With B3LYP, we obtain for α-Li₃N (r2SCAN-optimized structure) a calculated smallest direct band-gap energy E_g,dir of 2.88 eV.